Computed values

## reaction H2* → 2 H* on Ru(0001) precovered with 1.3 dmbd per nm², 1.59 nm² cell, dmbd: 2,3-dimethylbutadiene
rev-vdW-DF2 results
remark: this method missed its lab check on clean surfaces' barriers
forward activation barrier from the adsorbed reactant: 0.02 eV
Ea of the reverse step, with the products adsorbed apart as the reference: 0.75 eV
energy of the activated complex relative to the reactant in the gas phase: -0.46 eV

## loss of the N(CH3)2 ligand from Mo(N(CH3)2)* to the Mo(321) surface, leaving Mo*
rev-vdW-DF2 results
remark: this method missed its lab check
forward activation barrier from the adsorbed reactant: 0.35 eV